Calculated properties

Task: estimate the r2SCAN result for Th GB diffusion, Σ5 (001) twist boundary in fcc Ir (remark: this method missed its lab check).
Answer: relative energy of substitutional Th, referenced to the most stable Th state there 1.42 eV and energy of the Th–vacancy pair on the Ir lattice sites above the Th ground-state configuration there 0.00 eV